Computed values

When PtCu3 (space group Pmm2) is calculated with WC (remark: doubtful), the ⟨vF⟩ is 6.297 10⁵ m/s.

We ran HSE06 on Mn1 O8 Zr3 (space group #166) and found that its maximum site-projected spin moment is 3.124 μ_B and its median optical excitation energy is 7.811 eV.

We ran PBEsol on Na1 S1 (space group #64) (remark: doubtful) and found that its hole eff. mass (directional harmonic avg.) is 1.471 m_0.

When Ba2 Ga1 Sb2 (space group #36) is calculated with r²SCAN, the ΔEf is -0.9 eV/atom.